Task: estimate the r²SCAN result for La3Mg2Au3Al intermetallic in Amm2.
Answer: states at Fermi level with spin-orbit coupling 0.65 per eV per atom

Q: What does r2SCAN+U give for MgCr2Ge4O12 in C2?
A: The bulk over shear modulus is 2.25, the longitudinal sound speed is 6.48 km/s, the transverse sound speed is 3.42 km/s, the mean sound speed is 3.83 km/s, the Debye temperature is 501 K and the minimum lattice thermal conductivity is 1.4 W/(m K).

Task: estimate the r²SCAN result for MgAg3Al intermetallic in P21/c.
Answer: mean Bader charge (Mg) 1.58 e, mean Bader charge (Ag) -0.74 e and mean Bader charge (Al) 0.64 e

Q: What does r²SCAN give for Tm2Rh3Ge5 (thulium rhodium germanide) in C2/c?
A: The resistivity times mean free path along worst axis is 35.1 ×10⁻¹⁶ Ω m².

Q: What does r²SCAN give for Sr2Ni2Ir intermetallic in Immm?
A: The quadrupole coupling size (Ni) is 14.2 MHz and the highest NQR line (Ni) is 7.21 MHz.

Q: What does HSE06 give for hexagonal BaVS3?
A: The calculated band gap is 0.00 eV.

Q: What does r²SCAN give for Mn4Fe2P3 in Amm2?
A: The plasma frequency is 2.48 eV, the rms Fermi velocity is 2.53 ×10⁵ m/s, the resistivity times mean free path is 22.0 ×10⁻¹⁶ Ω m², the lowest plasma frequency is 2.30 eV, the highest plasma frequency is 2.69 eV and the resistivity times mean free path along best axis is 19.4 ×10⁻¹⁶ Ω m².

Task: estimate the r2SCAN+rVV10 result for La6SnS5 in C2/m.
Answer: volume 27.0 Å³/atom

Q: What does r²SCAN give for Y3Pt2Si4 (yttrium platinum silicide) in C2/m?
A: The energy of formation is -1.15 eV/atom.

Task: estimate the r2SCAN+rVV10 result for NdYBr3 (neodymium yttrium bromide) in C2/m (remark: 4f levels left out).
Answer: calculated least direct gap 0.78 eV

Measurements on MoI3 (phase not stated) find a formation enthalpy of -113 kJ/mol.
Task: estimate the r2SCAN+U+rVV10 result for MoI3 in P63/mcm.
Answer: energy of formation -0.47 eV/atom

Task: estimate the r²SCAN result for Mn3Fe2 intermetallic in R-3m.
Answer: mean Bader charge (Mn) 0.09 e and mean Bader charge (Fe) -0.13 e

Task: estimate the r2SCAN shifted to the HSE06 gap result for La4Ti3O12 (lanthanum titanium oxide) in P-1.
Answer: refractive index at long wavelengths 2.06, electronic permittivity 4.23, refractive index at 589 nm 2.10, birefringence at long wavelengths 0.064, birefringence at 589 nm 0.072 and Abbe number 32

Task: estimate the r²SCAN result for Sc4NbN5 (scandium niobium nitride) in Immm.
Answer: wavelength (dip in reflectance) 480 nm and reflectance (dip in reflectance) 14 %

Q: What does r2SCAN+U give for tavorite LiFe(SO4)F in P-1?
A: The electrons per atom (filled shells, F 2p) is 5.8 and the band centre from the valence band top (filled shells, F 2p) is -5.31 eV.

Q: What does r²SCAN give for LaMn4P12 (lanthanum manganese phosphide) in Im-3?
A: The electrons per atom (filled shells, La 5d) is 2.2, the band centre from the Fermi level (filled shells, La 5d) is -4.86 eV, the electrons per atom (filled shells, La 4f) is 0.3, the band centre from the Fermi level (filled shells, La 4f) is -2.04 eV, the electrons per atom (filled shells, Mn 3d) is 5.9 and the band centre from the Fermi level (filled shells, Mn 3d) is -2.47 eV.